Simulation summary

| Compound | Symmetry | Functional | Elastic constant (C44) [GPa] | Elastic constant (C55) [GPa] | Elastic constant (C66) [GPa] | Elastic constant (C15) [GPa] | Elastic constant (C25) [GPa] | Elastic constant (C35) [GPa] |
|---|---|---|---|---|---|---|---|---|
| monoclinic O₂Sc₅ | C2/c, monoclinic | r2SCAN meta-GGA | 66.9 | 75.9 | 59.6 | -5.4 | 8.8 | 0.0 |